Within r2SCAN+D3(BJ), a sheet of Zr3SSe5 (P31m) (1 layer) is found to have an ionisation energy of 6.10 eV.
Within r²SCAN, the (111) surface plane of vacancy-ordered double perovskite HfCs2Br6 (film 18.7 angstroms in thickness) is found to have an ionisation energy of 6.54 eV.
Within r2SCAN+D3(BJ), a sheet of UB2O6 (C2/c) (2 layers) is found to have an ionisation energy of 8.28 eV.
Within GGA-PBEsol, the (101) surface of SrBe2N2 (I4/mcm) (8.9 Å film) is found to have an ionisation energy of 3.81 eV.
The (100) surface of B3N2P (I-4m2) (8.3 Å film) was studied in PBEsol+D3(BJ), where its ionisation energy equals 4.62 eV.
Within HSE, the (10-10) surface plane of hexagonal ZnCdMgSe3 (P6_3mc, no. 186) (film 3.6 angstroms in thickness) is found to have an ionisation energy of 6.23 eV.
Within HSE, the (010) surface plane of monoclinic MnCoY2O6 (P2_1/c, no. 14) (film 11.1 angstroms in thickness) is found to have an ionisation energy of 6.17 eV.
Within DFT-LDA, the (010) surface of Ga5PAs3Sb (Cm) (8.1 Å film) is found to have an ionisation energy of 5.02 eV.
The (010) surface plane of monoclinic Sc2Sr2O5 (C2/m, no. 12) (film 6.2 angstroms in thickness) was studied in r2SCAN+rVV10, where its ionisation energy equals 4.32 eV.
The (100) surface of Rb2SrSnTe4 (I-42m) (13.0 Å film) was studied in HSE12s, where its ionisation energy equals 5.81 eV.
The (010) surface of AgZnGaTe3 (Cm) (10.8 Å film) was studied in HSE, where its ionisation energy equals 5.62 eV.
Within r²SCAN, the (100) surface plane of orthorhombic Al3GaBAs5 (Imm2, no. 44) (film 7.7 angstroms in thickness) is found to have an ionisation energy of 5.21 eV.